NbRhTe5 (space group Cmcm) by r²SCAN+rVV10 => net magnetic moment 0.00 μB per atom
ordered HgTe0.5Se0.5 (space group R3m) by r²SCAN+rVV10 => net magnetic moment 0.00 μB per atom
half-Heusler ScRhTe by r2SCAN => net magnetic moment 0.00 μB per atom
HoCrB4 (space group Pbam) by HSE06 (remark: 4f moments left out) => net magnetic moment 0.00 μB per atom
Hf3Ni7Si4 (space group C2/m) by r2SCAN => net magnetic moment 0.00 μB per atom
GeTe7Se8O32 (space group P1) by r²SCANh => net magnetic moment 0.00 μB per atom
In27As26N (space group P1) by HSE06 => net magnetic moment 0.00 μB per atom
Zr2CN (space group R-3m) by r²SCAN+rVV10 => net magnetic moment 0.00 μB per atom
Li2Sc2B2TeO10 (space group P21/c) by r2SCAN => net magnetic moment 0.00 μB per atom
Mg3SbN (space group Pm-3m) by r2SCAN => net magnetic moment 0.00 μB per atom
Pt15TcSe16 (space group Fmmm) by r2SCAN => net magnetic moment 0.00 μB per atom
CdTiO3 (space group Pna21) by r²SCAN+rVV10 => net magnetic moment 0.00 μB per atom